{"formula": "Sr3Cr2W2O12", "sg": "Pn-3m", "xc": "r2SCAN+U", "magnetic moment [μB/atom]": 0.00}
{"formula": "Tl2CuF4", "sg": "Cmce", "xc": "r²SCAN", "remark": "the magnetic order is undecided", "magnetic moment [μB/atom]": 0.14}